Computed values

DFT-PBEsol gives Fe4Ag3Pt2 (space group Imm2) an average DOS within approximately ±0.2 eV of the Fermi level of 0.823 states/eV per atom, an electron spin polarization in an energy window around E_F of -61.25 % and a maximum atom-resolved spin moment of 2.832 μB.
DFT (LDA) predicts that Pb2Se3 (space group R-3c) (+1% (0001) biaxial strain) has an average DOS within approximately ±0.2 eV of the Fermi level of 0.872 states/eV per atom.
MACE-MPA-0 (machine-learned potential) gives Mn6ZnSn (space group Pm) (remark: doubtful; without LO-TO splitting) a top zone-centre optical mode of 217 cm-1.
DFT (r2SCAN) gives Zn6GaAl (space group Cmmm) (atomic ordering with P4/mmm symmetry) an average DOS within approximately ±0.4 eV of the Fermi level of 0.272 states/eV per atom.
TM gives Ba2VO3H (space group Immm) (at 12 GPa) a maximum atom-resolved spin moment of 1.558 μB.
r2SCAN+rVV10 gives rhombohedral Sb2Te3 (space group R-3m) (sheared by +2.25% between the [1-100] and [0001] axes) a calculated direct gap E_g,dir of 0.227 eV.
hybrid DFT (HSE06) predicts that Ti2Mo2C3N (space group R-3m) has a calculated band-gap energy of 0.0 eV.
hybrid DFT (HSE06) predicts that IrCoAl2 (space group P4/mmm) has a calculated band-gap energy of 0.0 eV.